Calculated properties

- Y2SSeH2 (11-20) (P-3m1, no. 164), 3.8 Å thick film: SG4 (remark: doubtful: it includes the strain energy of another functional's geometry) γ_surf 0.9 J/m²
- Mg3Cd3S5Se (Pm), Bi substituting for Mg (site 3 of 3), 1 in 6: DFT-PBEsol energy of substitution 3.9 eV
- PdNa2S2 (Cmc2_1, no. 36), Na-site Cd (Cd_{Na}) (7-fold site), 1 of 12 replaced: DFT-PBEsol energy of substitution 1.6 eV
- MoRu6Al5 (Immm): DFT-PBEsol atomic volume 13 Å³/atom
- Sr2IrCuO6 (I4/m), (100) surface, 5.3 Å film: PBEsol+SOC (remark: not the ground state) largest atomic spin magnetic moment 0.000 μ_B
- perovskite potassium metatantalate, Ta-site Ir (Ir_{Ta}), 1 of 7 replaced: DFT-r2SCAN (remark: doubtful: two programs disagree under PBEsol) energy of substitution 9.3 eV
- Ir3Cr (111) (Pm-3m, no. 221), 4.4 Å thick film: DFT-r2SCAN (remark: doubtful) spin polarisation near the Fermi level 28.05 %
- dihafnium sulfide (Hf2S) (P-3m1, no. 164), Hf-site W (W_{Hf}), 1 of 18 replaced: DFT-HSE06 energy of substitution 3.1 eV
- Y5Ge3 (P63/mcm), Cd substituting for Ge, 1 in 12: r2SCAN+D3(BJ)-ATM energy of substitution 2.2 eV
- Sr5N2Se2 (100) (C2/m, no. 12), 11.5 Å thick film: HSEsol calculated Eg 1.6 eV
- Sn4AuRb3 (Pmmn, no. 59), Au-site Hg (Hg_{Au}), 1 of 4 replaced: DFT-HSE06 calculated energy gap between occupied and unoccupied states 0.000 eV
- W4C3 (11-20) (R-3m, no. 166), 7.5 Å thick film: DFT-HSE06 calculated Eg 0.0 eV
- MAX-phase GaTi2C, Ga-site Tl (Tl_{Ga}), 1 of 8 replaced: PET-OMAD-S (machine-learned potential) energy of substitution 0.7 eV
- AlGa2B2P5 (Cm, no. 8): DFT-PBEsol harmonic mean of the directional hole effective masses 0.288 m₀, polycrystalline shear modulus in the Voigt-Reuss-Hill approximation 73.21 GPa, Hill Young's modulus EH 179.2 GPa, Voigt-Reuss-Hill Poisson ratio ν_VRH 0.224, Vickers hardness (empirical model) 11.05 GPa
- Zr4CO (P2/m), neutral C interstitial, 24-atom cell, from the pure elements: DFT-r2SCAN E_form -2.1 eV
- scheelite-type barium tungsten oxide (I4_1/a, no. 88), W-site Ru (Ru_{W}), 1 of 8 replaced: DFT-PBEsol (remark: doubtful: two programs disagree under PBEsol) energy of substitution 6.3 eV